Calculated properties

With r²SCAN+SOC, we obtain for Ge2VI6 (C2/m) a magneto-crystalline anisotropy energy density K_MCA of 0.030 MJ/m³ and a MCA energy of 0.059 meV per magnetic atom.
Calculations on Mg2Fe3Sb (R-3m) with r²SCAN+SOC yield a magneto-crystalline anisotropy energy density K_MCA of -2.06 MJ/m³ and a MCA energy of -0.42 meV per magnetic atom.